DFT results

Q: What does rev-vdW-DF2 on r2SCAN+rVV10 geometries give for the reaction Sn-O + NH3 → Sn-NH2 + H-O of one molecule with one Sn-O bond in vitreous ZnSnO3 (one site chosen for a low-lying TS, bond length 1.96 Å, attacked Sn neighbors: 5 O, leaving O neighbors: 1 Sn + 2 Zn, angles to the bond: 110°, 112°) (remark: barely checked against measurements; a learned potential made the glass; other bonds change too; probably about 0.2 eV too low, to judge by coupled cluster on molecules; the search is unsure in glasses with a metal; the attacked bond doesn't fully break; includes a lasting rearrangement of the glass; a higher saddle may lie on the way)?
A: The E(TS) − E(free molecule) − E(empty glass) is 1.24 eV.

Q: What does rev-vdW-DF2 on r2SCAN+rVV10 geometries give for the reaction B-N + H2S → B-SH + H-N of one molecule with one B-N bond in a-BN (sp²) (at a typical 1.42 Å bond making B–N–B angles of 102° and 115°, target B bonded to 3 N, leaving N to 3 B) (remark: barely checked against measurements; the glass is a bond-switching model; probably about 0.2 eV too low, to judge by coupled cluster on molecules; the attacked bond doesn't fully break)?
A: The E(TS) − E(free molecule) − E(empty glass) is 1.70 eV and the E_a (from the molecule's lowest state next to the bond) is 1.65 eV.

Q: What does RPBE//r2SCAN+rVV10 give for the etch step (*O)2SiF2 + Cl(g) → (*O)SiClF2 + *O• (Cl• breaking the Si-O back bond, from the Si side; once the site has reacted with 1 HF) on crystalline SiO2 in the α-cristobalite form, (101) face, with 4.9 F atoms/nm² (simulation cell with a 1.63 nm² cross-section parallel to the surface) (remark: r2SCAN+rVV10 missed its lab check on barriers; semilocal DFT tends to lower or remove radicals' barriers; without the halogen atom's spin-orbit coupling)?
A: The E_TS relative to the separated reactants is 1.24 eV.

Q: What does rev-vdW-DF2 on r2SCAN+rVV10 geometries give for the reaction Si-O + NH3 → Si-NH2 + H-O of one molecule with one Si-O bond in vitreous La2Si2O7 (one site chosen for a low-lying TS, bond length 1.62 Å, attacked Si neighbors: 4 O, leaving O neighbors: 1 Si + 2 La, angles to the bond: 85°, 125°) (remark: barely checked against measurements; a learned potential made the glass; other bonds change too; probably about 0.2 eV too low, to judge by coupled cluster on molecules; the search is unsure in glasses with a metal; the highest of 3 saddles; a higher saddle may lie on the way)?
A: The E(TS) − E(free molecule) − E(empty glass) is 0.53 eV.

Q: What does r2SCAN+rVV10 give for the reaction Si-C + HCl → Si-Cl + H-C of one molecule with one Si-C bond in hydrogenated amorphous silicon carbide (SiC:H) with 42% H (modelled as Si40C44H60) (lowest found in a search over such bonds) (remark: barely checked against measurements; the glass is a bond-switching model; probably about 0.2 eV too low, to judge by coupled cluster on molecules; the molecule may have easier ways to react)?
A: The E(TS) − E(free molecule) − E(empty glass) is 0.45 eV.